Q: What does LDA give for Ti$_3$Co$_3$Ge$_2$Si (P$\bar{6}$) (remark: doubtful: it includes the strain energy of another functional's geometry)?
A: The E$_f$ is -0.75 eV/atom.